Computed values

Calculations on PbCdSSe (R3m) with SevenNet-0 (machine-learned potential) yield an elastic constant C$_{11}$ of 34.10 GPa, an elastic constant C$_{12}$ of 34.36 GPa, an elastic constant C$_{13}$ of -7.06 GPa, an elastic constant C$_{33}$ of 24.81 GPa and an elastic constant C$_{44}$ of 3.03 GPa.
Calculations on HfZr$_{2}$TaO$_{8}$ (I-42m) with MACE-MPA-0 (machine-learned potential) yield an elastic constant C$_{11}$ of 374.9 GPa, an elastic constant C$_{12}$ of 126.1 GPa, an elastic constant C$_{13}$ of 92.99 GPa, an elastic constant C$_{33}$ of 346.6 GPa, an elastic constant C$_{44}$ of -42.54 GPa and a maximum zone-centre vibrational frequency of the computational cell of 707.4 cm-1.
With PET-OMAD-S (machine-learned potential), we obtain for Na$_{2}$SrGeS$_{4}$ (I-42m) (remark: doubtful: the cell is unstable against strain in DFT) an elastic constant C$_{11}$ of 65.56 GPa, an elastic constant C$_{12}$ of 11.90 GPa, an elastic constant C$_{13}$ of 18.44 GPa, an elastic constant C$_{33}$ of 58.29 GPa and an elastic constant C$_{44}$ of 7.05 GPa.
Calculations on Rb$_{2}$MnHgF$_{6}$ (Fm-3m) with DFT (PBEsol) yield an elastic constant C$_{11}$ of 48.44 GPa, an elastic constant C$_{12}$ of 5.50 GPa, an elastic constant C$_{44}$ of -3.13 GPa and a largest on-site spin moment of 2.482 Bohr magnetons.
Calculations on cubic perovskite potassium bismuthate with DFT (PBEsol) (remark: doubtful) yield an elastic constant C$_{11}$ of 258.0 GPa, an isotropic Poisson ratio (VRH) of 0.222 and a longitudinal sound speed in the polycrystalline material of 5.517 km/s.
Calculations on CaAg$_{4}$Bi$_{2}$ (R-3m) with MACE-MPA-0 (machine-learned potential) yield an elastic constant C$_{11}$ of 76.75 GPa, an elastic constant C$_{12}$ of 39.88 GPa, an elastic constant C$_{13}$ of 26.32 GPa, an elastic constant C$_{33}$ of 65.80 GPa and an elastic constant C$_{44}$ of 4.09 GPa.
With PET-OMat-S (machine-learned potential), we obtain for Bi$_{5}$Si$_{3}$ (Pm-3m) an elastic constant C$_{11}$ of 131.2 GPa, an elastic constant C$_{12}$ of 10.87 GPa, an elastic constant C$_{44}$ of -1.06 GPa and a maximum zone-centre vibrational frequency of the computational cell of 127.7 cm-1.
Calculations on InCu$_{3}$O$_{2}$ (R-3m) with MACE-MPA-0 (machine-learned potential) yield an elastic constant C$_{11}$ of 59.40 GPa, an elastic constant C$_{12}$ of 50.10 GPa, an elastic constant C$_{13}$ of 29.69 GPa, an elastic constant C$_{33}$ of 43.21 GPa and an elastic constant C$_{44}$ of -4.95 GPa.
With EAM (force field), we obtain for bcc gold an elastic constant C$_{11}$ of 148.7 GPa, an elastic constant C$_{12}$ of 156.6 GPa and an elastic constant C$_{44}$ of 53.32 GPa.
With SevenNet-0 (machine-learned potential), we obtain for VFeBi (F-43m) an elastic constant C$_{11}$ of 138.3 GPa, an elastic constant C$_{12}$ of 73.19 GPa and an elastic constant C$_{44}$ of -56.39 GPa.
Calculations on Cs3CuS (P63/mmc) with SevenNet-l3i5 (machine-learned potential) yield an elastic constant C$_{11}$ of 18.08 GPa, an elastic constant C$_{12}$ of 18.21 GPa, an elastic constant C$_{13}$ of 19.34 GPa, an elastic constant C$_{33}$ of 42.46 GPa, an elastic constant C$_{44}$ of 2.53 GPa and a maximum zone-centre vibrational frequency of the computational cell of 210.0 cm-1.
With PET-OMAD-S (machine-learned potential), we obtain for Na2Pb7 (P-3m1) (remark: doubtful: it relaxed to a cell whose proportions differ from the given one's by over 8%) an elastic constant C$_{11}$ of 28.75 GPa, an elastic constant C$_{12}$ of 26.79 GPa, an elastic constant C$_{13}$ of 22.37 GPa, an elastic constant C$_{33}$ of 27.10 GPa, an elastic constant C$_{44}$ of -4.27 GPa and a maximum zone-centre vibrational frequency of the computational cell of 90.51 cm-1.